DFT results

Sc$_6$Al$_2$N (#225) was studied in DFT-r2SCAN, where its mean on site force constant (Sc) equals 113 N/m, its mean on site force constant (Al) equals 80 N/m and its mean on site force constant (N) equals 159 N/m.